Computed values

compound; space group; case; theory; result
Sc2ZrIr3; No. 123; Ir-193 Moessbauer spectrometry; r2SCAN; average isomer shift relative to Ir metal 1.26 mm/s
Rh2PdIn3; P4/mmm; -; r2SCAN; DOS at the Fermi level 0.41 per eV per atom
W5MoCr4; No. 123; -; r2SCAN; "(ρλ)_max (worst transport axis) 14.8 ×10⁻¹⁶ Ω m²; transport spin polarisation -22 %"
K2CaRhO4; P2/m; -; HSE06; computed direct band gap 1.34 eV
Pu2Cl5; No. 15; -; r2SCAN+U; enthalpy of formation -2.45 eV per atom
V2Ga; Cmcm; -; r2SCAN; DOS at the Fermi level 0.66 per eV per atom
Nb4Cr5MnFe2; Amm2; -; r2SCAN; "number of 4d electrons per niobium atom in filled states 4.3; Nb 4d-band center vs. EF (occupied states) -2.19 eV; number of 3d electrons per chromium atom in filled states 5.2; Cr 3d-band center vs. EF (occupied states) -2.02 eV; number of 3d electrons per manganese atom in filled states 5.7; Mn 3d-band center vs. EF (occupied states) -2.40 eV"
ScNbMo14; No. 65; -; r2SCAN; "absorption cross section per particle volume (C_abs/V) for a small sphere immersed in water, 400 to 700 nm 9.8 μm²/μm³; absorption cross section per particle volume (C_abs/V) for a small sphere immersed in water, 700 to 1350 nm 3.5 μm²/μm³"
La4MgIn3; No. 139; -; r2SCAN; "average Bader volume of La 27.6 Å3; average Bader volume of Mg 25.2 Å3; average Bader volume of In 37.9 Å3"
ScZn17Al; No. 160; -; r2SCAN; cell volume per atom 15.1 Å3/atom
K2PaUSe4; No. 10; -; r2SCAN+rVV10; "average net Bader charge per K atom 0.79 e; average net Bader charge per Pa atom 1.91 e; average net Bader charge per U atom 1.76 e; average net Bader charge per Se atom -1.31 e"
PdIBr; P21/c; -; r2SCAN+rVV10 shifted to the HSE06 gap; "n(0) 3.22; high-frequency dielectric constant 10.4; refractive index at 589 nm 3.85; birefringence Δn at long wavelengths 0.553; birefringence Δn at 589 nm 0.775; lowest photon energy with direct absorption coefficient α_dir ≥ 1 μm⁻¹ 1.63 eV"
YCrGeO5; No. 55; -; r2SCAN+U shifted to the HSE06 gap; "n(0) 1.98; high-frequency dielectric constant 3.92; refractive index at 589 nm 2.01; birefringence Δn at long wavelengths 0.059; birefringence Δn at 589 nm 0.065; Abbe number Vd 42"
Sc4RhSb; No. 11; -; r2SCAN; "magnetic moment on the rhodium atom 0.03 μ_B; magnetic moment on the antimony atom -0.04 μ_B"
Rb4As2O7; No. 5; -; r2SCAN shifted to the HSE06 gap; "lowest photon energy with direct absorption coefficient α_dir ≥ 1 μm⁻¹ 6.12 eV; computed offset of the absorption onset above the band gap 0.67 eV; lowest photon energy with direct absorption coefficient α_dir ≥ 10 μm⁻¹ 6.59 eV; 589 nm absorption coefficient due to k-conserving transitions 0.00 per μm; maximum theoretical PV efficiency for a 0.5-micrometer-thick absorber (direct absorption only) 0.0 %"
SrCa5Au6; Cmmm; -; r2SCAN; "bare Drude plasma energy 6.01 eV; minimum unscreened plasma energy over polarizations 5.90 eV; lowest plasmon excitation energy 10.77 eV; negative of the ratio of the real to the imaginary part of the permittivity at 633 nm 1.1; absorptance averaged over the solar spectrum in the opaque limit 32 %; light transmittance τv of a 10 nm layer 61 %"